Simulation summary

Formula & Space group & Case & Method & Remark & Calculated band gap [eV] \\
\hline
Nb$_5$WMn$_4$ & P4/mmm & (101) slab, 9.0 Å slab & HSE06 hybrid DFT & - & 0.0 \\
TiVO$_4$ & Imm2 & - & PBEsol+SOC & - & 0.0 \\
SrNi$_3$Ge$_2$ & P6$_3$/mmc & (10$\bar{1}$0) slab, 10.4 Å slab & HSE06 hybrid DFT & - & 0.0 \\
InAl4PSb4 & I-4 & (100) surface, 14.4 Å film & WC & - & 0.5 \\
La$_2$SbTe$_3$ & P4/nmm & - & sX-LDA & - & 0.0 \\
Ga$_4$Al$_3$In$_3$P$_4$Sb$_6$ & Cm & - & evGW0@r²SCAN & - & 0.8 \\
NiSeS & P213 & (001) surface, 5.7 Å film & HSE06 hybrid DFT & doubtful & 1.2 \\
Hf2NbWC4 & C2/m & (010) surface, 4.7 Å film & HSE06 hybrid DFT & - & 0.0 \\
ScNi$_2$Sb & P6$_3$/mmc & - & r2SCAN meta-GGA & - & 0.0 \\
Fe$_2$CoPdNi$_2$ & C2/m & (100) slab, 7.5 Å slab & DFT (PBEsol) & - & 0.0 \\
Ba$_4$Au$_3$ & R$\bar{3}$m & (10$\bar{1}$1) slab, 9.4 Å slab & HSE06 hybrid DFT & - & 0.0 \\
Ag$_2$HgSI$_2$ & Cmc2$_1$ & - & RS-DDH & - & 2.5 \\